Simulation summary

vdW-DF2 predicts that Nb2TaMo intermetallic [No. 47] (lattice parameters set to Nb2WMo values) has a density of states within about 0.2 eV of the Fermi level of 1.259 states/eV per atom and a mean Fermi velocity of 4.967 10⁵ m/s.